Simulation summary

[r2SCAN+rVV10//rev-vdW-DF2] H/HfSi(210) (atomic adlayer, Si-terminated substrate, b < c < a), surface cell area 1.07 nm² (remark: not checked against measurements): average formation energy per adsorbate at a coverage of 0.9 nm⁻², relative to gas-phase H2 = -0.27 eV, average formation energy per adsorbate at a coverage of 3.7 nm⁻², relative to gas-phase H2 = -0.26 eV, average formation energy per adsorbate at a coverage of 5.6 nm⁻², relative to gas-phase H2 = -0.26 eV, average formation energy per adsorbate at a coverage of 7.5 nm⁻², relative to gas-phase H2 = -0.24 eV, average formation energy per adsorbate at a coverage of 13.1 nm⁻², relative to gas-phase H2 = -0.20 eV, average formation energy per adsorbate at a coverage of 15.0 nm⁻², relative to gas-phase H2 = -0.19 eV
[r2SCAN+rVV10] rutile TiO2 with 2 Al for Ti and 1 O vacancy in 16 formula units, lowest arrangement found, (110) film clamped to the lattice of RuO2, space group Cm (remark: not checked against measurements; the rutile cell can't hold a distortion that may lower it; for one orientation of the dopants): average length of the bonds to aluminum = 1.915 angstrom, minimum bond length around Al = 1.871 angstrom, Al-site ECoN = 5.9, largest Al displacement magnitude u_max from ideal positions = 0.06 angstrom, average length of the bonds to titanium = 1.935 angstrom, minimum bond length around Ti = 1.754 angstrom
[r2SCAN+rVV10] a-C:H network whose H atomic fraction is 36% (represented by C96H54), one CH4 molecule, bottleneck in one amorphous cell, ringed by 17 C atoms, centred 1.57 Å from the closest atom of the unperturbed matrix, shortest contact d(H–H) = 1.51 Å (remark: the glass is a bond-switching model; a lower path may be missing): hopping distance for the barrier crossing = 5.2 angstrom, Δr_max of the glass atoms (initial to final state of the jump) = 1.1 angstrom, Em of that single hop from its higher-energy site (coarser settings) = 1.76 eV, single-hop migration barrier from the deeper site (coarser settings) = 2.17 eV
[PBEsol] cell of 8 TiO2 units in the α-PbO2 structure with 2 Ti exchanged for Sc and 2 O for Cl, fully optimized lattice, most stable atomic arrangement found (remark: the same calculation in r2SCAN+rVV10 missed its lab check; the α-PbO2-type cell is partly reconstructed; these methods wrongly put other TiO2 phases below rutile; the α-PbO2-type cell's phonons weren't tested): total-energy difference (this phase minus rutile) = -9.4 meV per formula unit
[harmonic transition-state theory on RPBE//rev-vdW-DF2] the reaction CH3CH2I* → CH2CH2I* + H* on Ru(0001) precovered with 1.9 (EtCp) per nm², 1.59 nm² cell (remark: the saddle is mainly another motion than the bond's breaking; may be too fast, as any rise to the separated fragments isn't counted; a reactant or product has no intact minimum; further bonds break past the saddle): log10(kf/s⁻¹) at 200 °C = 12.6, log10(kf/s⁻¹) at 300 °C = 12.6, log10(kf/s⁻¹) at 400 °C = 12.7
[RPBE//rev-vdW-DF2] Al–I bond cleavage in Al(CH3CH(CH2)CH3)I* to give Al(CH3CH(CH2)CH3)* + I* on Al-terminated γ-TiAl(110) (remark: this method puts whole depositions too far uphill): ΔE_rxn (species adsorbed separately) = -0.08 eV
[HSE06] sphalerite zinc telluride, silicon interstitial (Si_i) (remark: the guest may have taken a host atom's site): nearest-neighbour distance dNN of Si (neighbour: Zn), charge -2 = 2.29 angstrom
[LAK ΔSCF on r2SCAN geometries] amorphous Al2O3 sandwiched between W(110) electrodes with 6.2 additional O atoms/nm², W atom (bonded to 1 O at 2.11 Å and 10 W at 2.63 to 3.19 Å; in the electrode's outer plane) in a stack (remark: atoms' shifts narrowly missed their lab check; one small model of the interface; the stack has a lower, rebuilt form): BE(W 4f7/2) from the Fermi level after calibration against a single measured line = 31.25 eV, EB(W 4f) − mean EB(W 4f, electrode interior) = 0.06 eV
[HSE06] 3C-SiC in F-43m, Au migration by the interstitial mechanism, path: the lowest for long-range travel, charge +1 (remark: not checked against measurements): migration energy barrier = 1.81 eV, ΔVm (> 0 if the migration barrier rises under compression) = 1.8 Å³, rate of change of the diffusion barrier with equibiaxial tensile strain in the (001) plane, lowest value over orientations = -57 meV/%, dE_m/dε for in-plane biaxial strain, (001) plane (ε > 0 in tension, max. over orientations) = -22 meV/%, lower limit over orientations of the slope of hopping barrier versus tensile strain, uniaxial loading along [110] = -159 meV/%, maximum strain derivative of the migration barrier over orientations, uniaxial stress along [110] (tensile strain positive) = 98 meV/%
[r2SCAN+rVV10] perovskite SrTiO3 with 3 Sr replaced by Ba in a supercell of 4 formula units, lowest arrangement found, (001) film at 0% biaxial strain, space group Pm (remark: not checked against measurements; for one orientation of the dopants): strain energy E_strain relative to the zero-stress cell = 0.2 meV per formula unit, mean in-plane stress (positive for tension) = -0.1 GPa
[HSE06+rVV10 on r2SCAN+rVV10 geometries] single Ti atom on suspended monolayer h-BN with a six-atom nanopore (one ring missing), adsorption minimum, periodically repeated 66-atom sheet: HOMO level, with the atom-side vacuum level as zero = -5.51 eV, LUMO level, with the atom-side vacuum level as zero = -3.05 eV
[ωB97M-V without VV10//ωB97X-D3(BJ)] gaseous InH(OEt), name: ethoxohydridoindium (remark: not checked against measurements): average static electronic dipole polarizability = 11.3 Å³
[RPBE] (110) surface of Ir: vacuum work function = 4.83 eV
[ωB97M-V/SMD//B3LYP-D4] H3PO4-assisted Si(NH2)2F-NHSiH3 + H2O reaction (aqueous Si–N cleavage, silicon nitride cluster model), 3 extra explicit H2O, [etchant] = 1 M, associative pathway (remark: this method missed its lab check): relative Gibbs energy of adduct IM6 at 25 °C (separated reactants = 0) = -37.3 kJ mol⁻¹, Gibbs energy of the seventh transition state relative to the separated reactants (2 H transfers, 25 °C) = -31.2 kJ/mol, ΔG(INT7) vs. separated reactants (adduct, 25 °C) = -78.8 kJ mol⁻¹, Gibbs energy of the eighth transition state relative to the separated reactants (Si-N breaks, 25 °C) = -43.3 kJ/mol, Gibbs energy ΔG of the post-reactive complex relative to the reactants at infinite separation (25 °C) = -88.3 kJ mol⁻¹
[r2SCAN] Ga3≡N• dangling bond near the Si3N4/polar GaN interfaces, 0.8 Å into the GaN from interface 2, the N face, (000-1), of GaN against Si3N4, total charge +1, reaction: N-H + H on an anion → bare N + H2 (remark: one path at one site in one model; not checked against measurements): relative IS energy (reference: neutral dangling bond alone + H2 gas + hole at Ev of GaN) = -5.13 eV
[r2SCAN-D4//PBE0-D3(BJ)] gas-phase reaction As(OtBu)3 → As(OH)(OtBu)2 + Me2C=CH2 (remark: not checked against measurements): enthalpy change of the reaction at 298 K = 56.6 kJ mol⁻¹